r²SCAN on r²SCAN+rVV10 geometries gives a substrate-free Hf$_{0.5}$Zr$_{0.5}$O$_2$ film with a thickness of 6 cation layers, cut parallel to the (001) plane of the polar Pca21 crystal (polar axis c, Hf and Zr in alternate planes, 1×2 cell, with 2 × (OH⁻ added on the positive face and H⁺ added on the negative face), doped with 1 Ta for Hf and 1 N for O per 53 Å² cell, dopants in the middle layers) (remark: not checked against measurements) a ΔE$_{sol}$ for host + monoclinic TaON → doped host + monoclinic HfO$_2$ of 0.483 eV per Ta.